DFT results

According to r²SCAN, N2 Ru1 Sr2 in I4/mmm, #139 has a formation energy per atom of -0.61 eV atom⁻¹.

According to r²SCAN, Al1 C1 O2 Ti4 in P63/mmc, #194 has a formation energy per atom of -1.76 eV atom⁻¹.